## tetragonal PbY5Te4 (I4/m, #87)
r2SCAN+rVV10 results
lead 6s density of states at the Fermi energy per eV per lead atom: 0.007
lead 6p density of states at the Fermi energy per eV per lead atom: 0.15
yttrium 4d density of states at the Fermi energy per eV per yttrium atom: 0.71
tellurium 5s density of states at the Fermi energy per eV per tellurium atom: 0.006
tellurium 5p density of states at the Fermi energy per eV per tellurium atom: 0.071

## rhombohedral Sc4Ir3Ag (R-3m, #166)
DFT-r2SCAN results
scandium 3d density of states at the Fermi energy per eV per scandium atom: 0.50
iridium 5d density of states at the Fermi energy per eV per iridium atom: 0.25
silver 4d density of states at the Fermi energy per eV per silver atom: 0.14

## trigonal BiScSbO6 (P-31c, #163)
DFT-r2SCAN results
bismuth 6s density of states at the Fermi energy per eV per bismuth atom: 0.59
bismuth 6p density of states at the Fermi energy per eV per bismuth atom: 0.017
scandium 3d density of states at the Fermi energy per eV per scandium atom: 0.084
antimony 5s density of states at the Fermi energy per eV per antimony atom: 0.011
antimony 5p density of states at the Fermi energy per eV per antimony atom: 0.038
oxygen 2p density of states at the Fermi energy per eV per oxygen atom: 0.30

## Zr9Pd11 (I4/m)
DFT-r2SCAN results
zirconium 4d density of states at the Fermi energy per eV per zirconium atom: 1.07
palladium 4d density of states at the Fermi energy per eV per palladium atom: 0.19